Simulation summary

r²SCAN+rVV10 predicts that an AlSiNTe2(11-20) slab [P3m1] has an ionization potential (IP) of 5.5 eV.
DFT-r2SCAN gives the (101) facet of stolzite (lead tungstate) an ionization potential (IP) of 6.2 eV.
DFT-r2SCAN gives a K3Gd(BO3)2(010) slab [Pnma] an ionization potential (IP) of 3.2 eV.
DFT-r2SCAN predicts that a RbNbW2O9(110) slab [Cmm2] has an ionization potential (IP) of 6.6 eV.
r²SCAN+U predicts that a CuAl3O6(0001) slab [R-3] has an ionization potential (IP) of 6.4 eV.
r²SCAN+rVV10 gives an α-magnesium antimonide(01-11) slab an ionization potential (IP) of 4.0 eV. In the lab, Mg3Sb2 (P-3m1) shows an ionisation energy of 3.8 eV (photoemission threshold).
r²SCAN+rVV10 gives the (001) surface of RbReO4 [Pnma] an ionization potential (IP) of 7.7 eV.
r²SCAN+rVV10 gives a LiIn2Al2As3Se2(001) slab [I-4m2] an ionization potential (IP) of 4.5 eV.